First-principles data

* tetragonal CrV5 (No. 123), on the lattice of Ta5Cr: PBEsol (remark: doubtful) electronic DOS in a window of about ±0.2 eV centered on the Fermi energy 1.985 states/eV per atom, highest spin moment of any atom 1.350 Bohr magnetons, degree of spin polarisation around EF -20.92 %
* tetragonal vanadium phosphide (VP) (No. 109), on the lattice of WP: TPSS electronic DOS in a window of about ±0.2 eV centered on the Fermi energy 0.341 states/eV per atom, average Fermi velocity 2.126 10⁵ m/s
* CsRbWF6 (P3m1): OFR2 electronic DOS in a window of about ±0.2 eV centered on the Fermi energy 1.739 states/eV per atom
* Sc4SbTe4 (C2/m), -3% uniaxial strain along [001]: r2SCAN electronic DOS in a window of about ±0.2 eV centered on the Fermi energy 0.342 states/eV per atom, strain energy 5.170 meV per atom, σ_uniaxial (tensile > 0) -1.985 GPa
* rhombohedral BaGaPdSr (No. 160): PBEsol electronic DOS in a window of about ±0.2 eV centered on the Fermi energy 0.986 states/eV per atom, average Fermi velocity 3.165 10⁵ m/s, Hill-averaged shear modulus GH 4.09 GPa, Young's modulus (Voigt–Reuss–Hill average) 11.48 GPa, elastic constant C11 38.57 GPa, elastic constant C12 31.76 GPa
* tetragonal B2Rh2Zn (No. 139): LDA electronic DOS in a window of about ±0.2 eV centered on the Fermi energy 0.238 states/eV per atom
* α′-Ag3In (Pm-3m), -0.5% uniaxial strain along [111]: PBEsol electronic DOS in a window of about ±0.2 eV centered on the Fermi energy 0.295 states/eV per atom, average Fermi velocity 12.22 10⁵ m/s
* L12 Pd3Ti, -0.75% biaxial strain in the (111) plane: HISS (remark: doubtful: the average over energy may be far from the value at the Fermi level itself, and can even change the other way) electronic DOS in a window of about ±0.2 eV centered on the Fermi energy 0.287 states/eV per atom